According to rev-vdW-DF2, YGe2 [Fddd] has a density of states within about 0.4 eV of the Fermi energy of 0.365 states/eV per atom.
According to HSE, orthorhombic MgSc2Zn [Cmmm] has a density of states within about 0.4 eV of the Fermi energy of 0.652 states/eV per atom.
According to GGA-PBEsol, hexagonal Nb2PtAl3 [P63/mmc] has a density of states within about 0.4 eV of the Fermi energy of 0.422 states/eV per atom, an arithmetic mean of the Voigt and Reuss shear moduli of 108.5 GPa, a Hill Young's modulus EH of 270.8 GPa, a stiffness matrix element C11 of 315.2 GPa, a stiffness matrix element C12 of 85.12 GPa and a stiffness matrix element C13 of 118.3 GPa.
At the GGA-PBEsol level, orthorhombic Ca2PdPtGe6 [Amm2] shows a density of states within about 0.4 eV of the Fermi energy of 0.323 states/eV per atom and a Γ-point frequency of the computational cell's topmost phonon branch of 254.0 cm^-1.
At the r2SCAN+SOC level, hexagonal ZrAuGe [P-6m2] shows a density of states within about 0.4 eV of the Fermi energy of 0.456 states/eV per atom.
According to r²SCAN, Ba2SrCu6Ga3 [C2/m] (remark: doubtful) has a density of states within about 0.4 eV of the Fermi energy of 0.538 states/eV per atom.
According to SOGGA, tetragonal Rh3Pt3Au2Zn4 [I4/mmm] has a density of states within about 0.4 eV of the Fermi energy of 0.724 states/eV per atom and a ΔH_mix relative to Pt3AuZn2 (P4/mmm) and Rh3AuZn2 (P4/mmm) of -9.495 meV atom⁻¹.
According to HSE, CaZn5Te6 [P-31m] has a density of states within about 0.4 eV of the Fermi energy of 0.300 states/eV per atom and a Γ-point frequency of the computational cell's topmost phonon branch of 224.7 cm^-1.
According to GGA-PBEsol, Hf2Ti3ZrN6 [P-3m1] has a density of states within about 0.4 eV of the Fermi energy of 0.380 states/eV per atom, an arithmetic mean of the Voigt and Reuss shear moduli of 179.6 GPa, a Hill Young's modulus EH of 443.3 GPa, a stiffness matrix element C11 of 497.4 GPa, a stiffness matrix element C12 of 142.2 GPa and a stiffness matrix element C13 of 187.6 GPa.
At the HSE level, tetragonal TaNb5Si4 [P4/m] shows a density of states within about 0.4 eV of the Fermi energy of 0.431 states/eV per atom, a Γ-point frequency of the computational cell's topmost phonon branch of 480.6 cm^-1 and a ΔH_mix relative to Nb3Si2 (P4/mbm) and Ta3Si2 (P4/mbm) of -12.50 meV atom⁻¹.
At the rev-vdW-DF2 level, hexagonal Mo6As5P [P-62m] shows a density of states within about 0.4 eV of the Fermi energy of 0.470 states/eV per atom and a ΔH_mix relative to MoP (P-6m2) and MoAs (P-6m2) of 6.290 meV atom⁻¹.
At the GGA-PBEsol level, IrW3O8 [Immm] shows a density of states within about 0.4 eV of the Fermi energy of 0.481 states/eV per atom, an arithmetic mean of the Voigt and Reuss shear moduli of 102.2 GPa, a Hill Young's modulus EH of 273.3 GPa, a Poisson's ratio from the Hill-averaged bulk and shear moduli of 0.338, a polycrystalline P-wave velocity of 6.167 km s⁻¹ and a transverse sound velocity vt of the polycrystalline aggregate of 3.053 km s⁻¹.